Within DFT-LDA, a V_Sn^0 center in SnSi5CGe5 (Pmm2) (relative to the pure elements, supercell of 48 atoms) (remark: doubtful: it includes the strain energy of another functional's geometry) is found to have a formation energy of 0.27 eV.
A V_Pb^0 center (next to 6 S) in Pb4S3Se (R-3m) (relative to the pure elements, supercell of 32 atoms) was studied in MACE-MPA-0 (machine-learned potential), where its formation energy equals 1.68 eV.
Within GGA-PBEsol, a V_Cd^0 center in magnesium cadmium mercury telluride MgCdHgTe3 (P-4m2) (relative to the pure elements, supercell of 24 atoms) is found to have a formation energy of 2.53 eV.
Within HSE, a neutral Cl interstitial in Ca2NiTe4O10Cl2 (P-1) (38-atom cell, from the pure elements) (remark: doubtful: it includes the strain energy of another functional's geometry) is found to have a formation energy of 2.50 eV.
A V_N^0 center (next to 3 Al and 1 In) in indium aluminum nitride InAlN2 (P3m1) (relative to the pure elements, supercell of 36 atoms) was studied in PET-OMat-S (machine-learned potential), where its formation energy equals 3.04 eV.
A neutral In vacancy (6-fold site) in CdInGaO4 (Cm) (28-atom cell, from the pure elements) was studied in SCAN (remark: doubtful: it includes the strain energy of another functional's geometry), where its formation energy equals 8.19 eV.
A V_Pt^0 center (5-fold site) in strontium platinum indium germanide Sr2Pt3InGe4 (P-4m2) (relative to the pure elements, supercell of 30 atoms) was studied in GGA-PBEsol, where its formation energy equals 2.23 eV.
Within vdW-DF-cx, a Ca_Pd^0 center in Ca-Pd-In compound Ca2PdIn (P4/mmm) (relative to the pure elements, supercell of 32 atoms) (remark: doubtful: it includes the strain energy of another functional's geometry) is found to have a formation energy of 1.92 eV.
A neutral Mo-on-Pd antisite (next to 2 Mg, 2 Mo and 8 Pd) in MgMoPd6 (P4/mmm) (32-atom cell, from the pure elements) was studied in PET-OMat-S (machine-learned potential), where its formation energy equals 0.58 eV.
Within AM05, a V_S^0 center (site 2 of 2) in Cd5S2Se3 (Cm) (relative to the pure elements, supercell of 30 atoms) (remark: doubtful: it includes the strain energy of another functional's geometry) is found to have a formation energy of 2.76 eV.
A V_W^0 center (site 1 of 3) in Ta-W-Mo compound Ta2W5Mo (Pbam) (relative to the pure elements, supercell of 32 atoms) was studied in HSE (remark: doubtful: it includes the strain energy of another functional's geometry), where its formation energy equals 4.40 eV.
Within GGA-PBEsol, a neutral Li interstitial in InGa4P2As3 (I-4m2) (50-atom cell, from the pure elements) (remark: doubtful) is found to have a formation energy of -0.04 eV.
A Nb_Fe^0 center in Nb-Fe-Pd compound NbFe2Pd (P4/mmm) (relative to the pure elements, supercell of 32 atoms) was studied in GGA-PBEsol, where its formation energy equals 0.88 eV.
A V_S^0 center (site 3 of 5) in Pb7S5SeTe (Cm) (relative to the pure elements, supercell of 42 atoms) was studied in AM05 (remark: doubtful: it includes the strain energy of another functional's geometry), where its formation energy equals 2.39 eV.
A neutral Au-on-Ga antisite (site 1 of 3) in Ni4AuGa3 (P4/mmm) (32-atom cell, from the pure elements) was studied in GGA-PBEsol, where its formation energy equals 0.93 eV.
A B_i^0 center in Sr-Mg-Ga-Sn compound Sr2Mg3GaSn4 (P-4m2) (relative to the pure elements, supercell of 30 atoms) was studied in r²SCAN+SOC (remark: doubtful: it includes the strain energy of another functional's geometry), where its formation energy equals 2.26 eV.
A Se_P^0 center in copper selenophosphate (P-43m) (relative to the pure elements, supercell of 32 atoms) was studied in OFR2 (remark: doubtful: it includes the strain energy of another functional's geometry), where its formation energy equals 0.56 eV.
A V_Se^0 center (site 6 of 7) in Sn2Ge2SSe7 (P3m1) (relative to the pure elements, supercell of 36 atoms) was studied in SCAN (remark: doubtful: it includes the strain energy of another functional's geometry), where its formation energy equals 1.18 eV.
An As_i^0 center in indium gallium arsenide In2GaAs3 (P2_1) (relative to the pure elements, supercell of 24 atoms) was studied in AM05 (remark: doubtful: it includes the strain energy of another functional's geometry), where its formation energy equals 2.16 eV.
Within HSE, a neutral As vacancy (next to 1 B) in Ga2B4As3Sb3 (P3m1) (36-atom cell, from the pure elements) (remark: doubtful: it includes the strain energy of another functional's geometry) is found to have a formation energy of 2.95 eV.
A neutral Ru vacancy in MgVRuCo (F-43m) (32-atom cell, from the pure elements) was studied in HSE (remark: doubtful: it includes the strain energy of another functional's geometry), where its formation energy equals 3.00 eV.
A V_Si^0 center in Pd8Si2S (P-1) (relative to the pure elements, supercell of 33 atoms) was studied in HSE (remark: doubtful: it includes the strain energy of another functional's geometry), where its formation energy equals 3.03 eV.
A V_Pt^0 center (4-fold site) in barium iridium platinum germanide Ba2IrPt3Ge4 (P-4m2) (relative to the pure elements, supercell of 30 atoms) was studied in r²SCAN, where its formation energy equals 1.32 eV.
A Va_N^0 center (site 3 of 5) in Zr5V2C2N5 (P1) (relative to the pure elements, supercell of 28 atoms) was studied in DFT-LDA (remark: doubtful: it includes the strain energy of another functional's geometry), where its formation energy equals 3.95 eV.